DFT results

When Ga on Si's site at the Si core of the Frank partial of vacancy type in SiC [P63mc, no. 186] (4H polytype, b = 1/4[0001], ξ along ⟨11-20⟩, faulted (0001) plane, lowest-energy core among those searched, 12.3 Å line length per defect) is calculated with HSE06 on r2SCAN geometries (remark: not checked against measurements), the most stable charge state at the dislocation core with the Fermi level at mid-gap is 0.00 e, the lowest-formation-energy charge state in the bulk crystal, E_F at midgap is -1 e, the (+1/0) transition level above the bulk valence band maximum for the defect at the dislocation core is 1.38 eV, the (0/-1) transition level above the bulk valence band maximum for the defect at the dislocation core is 1.95 eV and the charge transition level ε(0/-1) in the bulk, relative to the VBM is 0.18 eV.